DFT results

La<sub>4</sub>Te<sub>7</sub> [Cmm2], neutral Te-site vacancy (5-fold site), 33-atom cell by r2SCAN+D3(BJ)-ATM -> density of states within about 0.4 eV of the Fermi level 0.275 states/eV per atom
Ga [Cmcm], (110) surface, 10.5 Å film by DFT-PBEsol -> density of states within about 0.4 eV of the Fermi level 0.403 states/eV per atom